Calculated properties

Formula  Space group  System  Functional  Remark  Engineering shear strain at peak shear stress [%]
ZrO2  P21/c  baddeleyite structure, axes a < b < c, β = 99°, in shear on (110) along [001], other stresses relaxed  DFT-PBEsol  not checked against measurements; the crystal gives way abruptly  16.6
PtAl2  Fm-3m  fluorite-type structure, in shear on (111) along [1-10], other stresses relaxed  RPBE  not checked against measurements; in r2SCAN an instability sets in before the peak  11.4